Simulation summary

With LAK on r2SCAN geometries, we obtain for an O atom (bonded to 2 In and 2 Zn; 3.49 Å from the defect) at an O vacancy holding one H (charge +1; as H on metal; the missing O was bonded to 3 In and 1 Zn; nearest metals Zn at 1.8 Å, In at 2.2 Å, In at 2.4 Å, In at 2.6 Å and In at 3.2 Å) in amorphous In-Ga-Zn oxide (In:Ga:Zn = 2:1:2) (remark: such values missed their lab check; a learned potential made the glass) a nuclear quadrupole coupling constant C_Q of ¹⁷O of 3.44 MHz.